Simulation summary

According to PBE+D3(BJ), hexagonal rubidium sodium lithium selenide RbNaLi2Se4 (space group P-6m2, #187) (superlattice with 1/1 periodicity) has a hole conductivity effective mass (directional harmonic mean) of 0.824 mₑ. At the HSE06@PBE level, an ultrathin sheet of gallium sulfide GaS (double layer, interlayer rotation 180°, S–S eclipsed across the interface) shows a calculated E_g of 3.01 eV. According to r²SCAN, TiZrGe (space group Cmcm) has a N(E) within ~0.4 eV of E_F of 1.101 states/eV per atom. According to r²SCAN+D3(BJ), a sheet of Ga2TeSe has a formation energy per atom of -0.46 eV atom⁻¹. At the GGA-PBEsol level, rhombohedral Mg3Zn3S4Se2 (space group R3, #146) (superlattice with 1/1 periodicity) shows a density of 3.499 g/cm3, an average nearest-neighbor distance of 2.374 Å, a cell parameter a of 6.868 Å, a cell length c of 19.35 Å, an average nearest-neighbor distance around Zn (CN = 4) of 2.399 Å and an average nearest-neighbor distance around Mg (CN = 4) of 2.453 Å. At the EAM (force field) level, orthorhombic FeCoPt2Pd2Ni2 (space group Pmmm, #47) (superlattice with 2/2 periodicity) shows a volume of 12.9 Å3/atom. According to GGA-PBEsol, triclinic yttrium tantalum niobium oxide Y2TaNbO8 (space group P-1, #2) (superlattice with 2/2 periodicity) has a volume of 12.1 Å3/atom. According to CHGNet 0.3.0+D3(BJ) (machine-learned potential), trigonal MoWSSe3 (space group P3m1, #156) (superlattice with 2/2 periodicity) has a volume of 19.3 Å3/atom. According to SevenNet-0 (machine-learned potential), tetragonal strontium niobium titanium oxide Sr2NbTiO6 (space group P4/mmm, #123) has a formation energy per atom of -2.99 eV atom⁻¹. At the r²SCAN+D3(BJ) level, an ultrathin sheet of gallium selenide GaSe (bilayer, parallel stacking, Se over Ga) shows a valence band maximum below the vacuum level of 5.74 eV. According to MACE-MPA-0 (machine-learned potential), rhombohedral lithium silver tantalum oxide LiAgTa2O6 (space group R32, #155) (superlattice with 1/1 periodicity) has a formation energy per atom of -2.49 eV atom⁻¹. At the r²SCAN+D3(BJ) level, an ultrathin sheet of tin sulfide SnS2 (untwisted bilayer, S over a subsurface S site of the other layer) shows a valence band maximum below the vacuum level of 7.07 eV.